spinel ZnGa2O4 (Fd-3m) / DFT (LDA) / volume: 10 Å³/atom
cubic sodium oxide (Pn3̄m), lattice parameters set to Ag₂O values / DFT (PBEsol) / mean distance to the nearest neighbour: 2.037 Å / mean distance from the Na site to its 2 nearest neighbours: 2.037 Å